First-principles data

According to HSE06, CuRu₄Ta₃ (Pmmm, #47) (under uniaxial strain of +3% in the [001] direction) has a calculated E_g of 0.0 eV. At the PBEsol+D3 level, In₂ZnS₂Se₂ (P1, #1) shows a formation energy from the elements of -0.7 eV per atom. According to LDA+SOC, AgIrSc₂ (P4/mmm, #123) has a near-Fermi-level density of states (DOS, window half-width ≈ 0.2 eV) of 0.635 states/eV per atom and a mean magnitude of the group velocity on the Fermi surface of 4.389 10⁵ m/s. At the PBEsol level, AuNi₂La₃ (P4/mmm, #123) (lattice fixed to that of Y₃Ni₂Au) shows a mean distance to the closest neighbouring atom of 2.919 Å and an avg. NN distance at the La site (14 neighbors) of 3.152 Å. At the r²SCAN level, MgSrBaTe₃ (Cmcm, #63) (lattice fixed to that of BaCaMgTe₃) shows a frequency of the lowest Γ-point optical mode (negative values denote imaginary frequencies) of 23.34 1/cm, a mean clamped-ion dielectric constant of 5.782 and an isotropically averaged refractive index n(λ → ∞) of 2.405. At the PBEsol level, Pd₂Nb (Immm, #71) (at a pressure of 4 GPa) shows a near-Fermi-level density of states (DOS, window half-width ≈ 0.2 eV) of 0.595 states/eV per atom and a mean magnitude of the group velocity on the Fermi surface of 5.715 10⁵ m/s. At the r²SCAN level, AuSrAs (P6₃/mmc, #194) shows a V/N of 25 Å^3/atom. According to SevenNet-0 (machine-learned potential), SnPb₃S₄ (R3̄m, #166) ((0001) in-plane biaxial strain of +1.2%) has an E_strain of 1.425 meV/atom and a ⟨σ_∥⟩ (tension positive) of 0.723 GPa. At the SCAN level, SnGe₄C (I4̄m2, #119) (at a pressure of 3 GPa) shows a near-Fermi-level density of states (DOS, window half-width ≈ 0.2 eV) of 0.193 states/eV per atom. At the HSE06 level, ScKS₂ (P3̄m1, #164) shows a calculated E_g of 2.9 eV. At the HSE06+BSE level, calcium oxide (CaO) (P6₃/mmc, #194) shows an E_B of the lowest-lying direct exciton of 0.666 eV, an optical gap (lowest bright exciton) of 4.616 eV and a n(589 nm) with excitonic effects of 2.041. Measurements on CaO (cubic, Fm-3m) find a refractive index of 1.838 (at 589 nm, 298 K). At the r²SCAN level, AgInSTe (I212121) shows a lattice parameter along the a axis of 6.080 Å, a b-axis lattice constant of 6.331 Å, a cell length c of 12.03 Å, a mass per unit volume of 5.483 g/cm³ and a mean distance to the closest neighbouring atom of 2.600 Å.